Simulation summary

[r2SCAN+rVV10] Tl5O2I (space group P21/m): atomic volume = 27.2 A^3/atom
[r2SCAN meta-GGA] PtPdNi4 (space group Amm2): magnetic moment per atom = 0.67 μB/atom
[r2SCAN+rVV10] AlZr2N (space group P-3m1): magnetic moment per atom = 0.00 μB/atom
[r2SCAN+rVV10] BeBaC3 (space group P4/nmm): atomic volume = 19.6 A^3/atom
[HSE06 hybrid DFT] Cd2ICl (space group P3m1): computed direct band gap = 2.81 eV
[DD-r2SCANH with spin-orbit coupling] triclinic Mo4K2O13: difference between the lowest direct and fundamental band gaps (E_dir − E_g) in DD-r2SCANH = 0.05 eV
[r2SCAN+rVV10] DyLiS2 (space group R-3m): mass per unit volume = 4.79 g/cm³
[r2SCAN+rVV10] BiBa3O3Br3 (space group Pnma): atomic volume = 27.2 A^3/atom
[HSE06 hybrid DFT] MnF4 (space group I41/a): ΔE_f = -2.32 eV per atom [lab value: MnF4 (phase not stated): formation enthalpy -1108 kJ/mol, or -2.297 eV/atom (298 K)]
[r2SCAN+D4] SiH3Cl (space group P21/c): atomic volume = 16.3 A^3/atom
[PET-MAD, harmonic (on a structure that the potential relaxed and DFT didn't)] H2O2Cl4 (space group C2): wavenumber of the lowest-lying q = 0 optical phonon computed with an ML potential (negative for an unstable mode) = 30 cm-1, ω_max(Γ) (MLIP, no LO-TO splitting) = 3433 cm-1, lowest vibrational wavenumber among modes that double the unit cell (machine-learned force field, negative when imaginary) = -59 cm-1, frequency of the most unstable phonon mode with a machine-learned interatomic potential (negative, or 0 if all modes are stable) = -59 cm-1, maximum phonon frequency (machine-learning potential) = 3496 cm-1
[DFT (PBE)] Te (space group Cmmm): mass per unit volume = 6.53 g/cm³, atomisation energy per atom = 2.31 eV per atom, density of states at the Fermi level = 0.66 per eV per atom [lab value: Te (P3121): cohesive energy 46 kcal/mol (0 K); Te (amorphous): density 6 g/cm³ (293 K)]
[r2SCAN meta-GGA] MnLi2SeS (space group I212121): maximum altermagnetic splitting ΔE_max = 0.32 eV, mean altermagnetic spin-splitting energy ⟨ΔE⟩ = 0.055 eV, altermagnetic (AM) stabilisation energy ΔE = min(E_non-AM) − min(E_AM) = 23.5 meV per magnetic atom
[r2SCAN+U] CuNiO5S (space group C2/c): mass per unit volume = 4.48 g/cm³
[r2SCAN+rVV10] Ba2CuO2(OH)2 (space group C2/c): ΔE_f = -1.92 eV per atom
[a study of an altermagnet's splitting in HSE06 (with r2SCAN+U+rVV10's k-mesh correction)] beta-MnO2 (space group P42/mnm) (remark: from a coarse k-mesh): average altermagnetic spin splitting (HSE06) = 0.101 eV